Calculations on trigonal Sr6IrO (P-31m) with GGA-PBEsol yield an elastic constant C33 of 59.97 GPa, an elastic constant C44 of 5.07 GPa, a Poisson's ratio (Hill average) of 0.321, a longitudinal speed of sound in a polycrystal of 2.642 km/s, a transverse speed of sound in a polycrystal of 1.356 km/s and an elastic Debye temperature of 134.2 K. Calculations on tetragonal Cu2AgSb (P4/mmm) with GGA-PBEsol yield an elastic constant C33 of 151.6 GPa, an elastic constant C44 of 30.84 GPa, a Poisson's ratio (Hill average) of 0.383, a longitudinal speed of sound in a polycrystal of 4.079 km/s, a transverse speed of sound in a polycrystal of 1.775 km/s and an elastic Debye temperature of 238.5 K. With GGA-PBEsol, we obtain for Cd4STe3 (P3m1) an elastic constant C33 of 74.85 GPa, an elastic constant C44 of 11.64 GPa, a Poisson's ratio (Hill average) of 0.357, a longitudinal speed of sound in a polycrystal of 3.332 km/s, a transverse speed of sound in a polycrystal of 1.573 km/s and an elastic Debye temperature of 166.3 K. With r²SCAN, we obtain for tetragonal Sc2AgGa2 (P4/mbm) an elastic constant C33 of 123.1 GPa, an elastic constant C44 of 73.07 GPa, a Poisson's ratio (Hill average) of 0.242, a longitudinal speed of sound in a polycrystal of 5.255 km/s, a transverse speed of sound in a polycrystal of 3.064 km/s and an elastic Debye temperature of 380.2 K.